DFT results

PET-OMat-S (machine-learned potential) predicts that Y2PdAg [P4/mmm] (+1% biaxial strain in the (110) plane) has a volume of 23.2 Å³/atom. HSE06 gives ε-Ag3Sn (uniaxial strain ε = -1.5% along [010]) a calculated band gap of 0.00 eV. Experiment gives unstrained Ag3Sn (Pmmn) a band gap of 0 eV (a metal, no gap).